Simulation summary

formula & space group & method & remark & formation energy [eV/atom] \\
\hline
NbAg & Cmmm & DFT-PBEsol & - & 0.23 \\
Zr2V3C2N3 & I4mm & DFT (r2SCAN) & doubtful: it includes the strain energy of another functional's geometry & -1.06 \\